DFT results

- LiFeO2 (lithium iron dioxide) (space group I4_1/amd): DFT-PBEsol density of states within about 0.2 eV of the Fermi level 0.637 states/eV per atom, spin polarisation near the Fermi level -48.70 %, largest spin moment on one atom 2.646 μB; vs observed: ordered moment = 4.5 μB (tetragonal, for Fe, 77 K)
- 3C-carborundum (space group F-43m), neutral interstitial C (C_{i}), 54-atom simulation cell: DFT (LDA) largest shift of a host atom 0.646 Å
- rubidium palladium selenide (Rb2Pd3Se4) (space group Fddd), (010) facet, film thickness 8.5 Å: DFT-r2SCAN calculated band gap 0.00 eV
- Li3Cl2Br (space group P3m1), Te substituting for Br (Te_{Br}) (site 2 of 2), site fraction 1/8: DFT-PBE substitution energy 3.25 eV
- GeBi2Te4 (space group R3m): LDA+SOC (remark: doubtful: it includes the strain energy of another functional's geometry) energy of formation -0.07 eV/atom; vs observed: GeBi2Te4 (R-3m): formation enthalpy = -114 kJ/mol, or -0.169 eV/atom
- Zn2GeSiN4 (space group Pc): PBE0@PBE calculated widest gap near the Fermi level 4.629 eV, calculated gap between filled and empty levels 4.629 eV
- tantalum molybdenum selenide (TaMoSe4) (space group C2/m), 2D sheet, 2-layer slab: PBE+D3(BJ) work function 5.43 eV
- scandium aluminum nitride (Sc2AlN3) (space group Cmc2_1), (100) facet, film thickness 10.6 Å: PW91 electron affinity 1.87 eV
- Na-Hg-Sn compound Na2HgSn (space group F-43m): DFT-r2SCAN density of states within about 0.4 eV of the Fermi level 0.136 states/eV per atom
- VAsO5 (vanadium(V) oxide arsenate) (space group P-1), 2D sheet, number of layers: 1: PBE+D3(BJ) electron affinity 7.17 eV
- yttrium scandium indium nitride (YSc2InN4) (space group C2/m): PET-MAD-S 1.6+D3(BJ) (machine-learned potential) (remark: without LO-TO splitting) top optical phonon 606 cm-1
- Al4C3 (tetraaluminium tricarbide) (space group C2/m), at a (11-20) biaxial strain of +1.2%: DFT-PBE lattice constant a 5.879 Å, lattice constant b 3.343 Å, lattice constant c 8.698 Å
- Hf2GeSiO8 (space group I-4): DFT-PBE (remark: doubtful) hole mass (harmonic mean over directions) 1.438 m_e
- Al3InPAs2Sb (space group Amm2): DFT-r2SCAN mean distance from Al to its 6 nearest neighbours 2.700 Å
- cesium gallium chloride (Cs3GaCl6) (space group Fm-3m): WC energy of formation -1.95 eV/atom
- hafnium tantalum silicide (HfTa2Si6), (001) thin film, approximately 13 Å in thickness, {0001}-oriented in the parent hexagonal frame, vanadium in place of the outermost silicon: DFT-PBEsol net moment 0.19 μB/atom